compound, system, theory, remark, "R(Cl-H) in the transition-state geometry, new bond [Å]", TS bond length of the Ge–H bond that is cleaved [Å], TS bond length of the Ge–Cl bond that is cleaved [Å], lower bound on the imaginary frequency of the transition state [1/cm]
otherwise clean Si(001)-(2×1) with rebonded SB step edges, "reaction Cl* + H* → HCl(g) (recombinative desorption) at the two atoms of the upper terrace's last dimer (Ge-Cl and Ge-H), 4.73 nm² cell", r2SCAN+rVV10, "a structure isn't fully relaxed; the saddle may be that of another motion; the steps were kept buckled, though a level form with spins is lower in some methods", 1.29, 3.61, 2.92, 95